First-principles data

| Formula | Space group | Case | Theory | Remark | Result |
|---|---|---|---|---|---|
| MgZnSeS | #156 | selenium vacancy (V_Se) | r²SCAN with HSE06 band edges | further charges may be stable | transition level above valence band (+2/+1) 1.42 eV; transition level below conduction band (+2/+1) 1.44 eV; transition level above valence band (+1/0) 1.68 eV; transition level below conduction band (+1/0) 1.18 eV |
| MgHf2O5 | #63 | oxygen vacancy (V_O), site 8f at 0 0.05 0.11 | DD-RSH-CAM | further charges may be stable | transition level above valence band (-1/-2) 7.41 eV; transition level below conduction band (-1/-2) 0.65 eV |
| monoclinic HfO2 | - | vacancy-indium pair (V_O–In_Hf) | r²SCAN | - | transition level above valence band (+1/-1) 2.75 eV; transition level above valence band (-1/-2) 4.64 eV; transition level above valence band (-2/-3) 4.86 eV |
| Ag2CdGeTe3Se | Cm | In on Cd's site | DD-RSH-CAM | - | transition level above valence band (+1/0) 0.77 eV; transition level below conduction band (+1/0) 0.01 eV |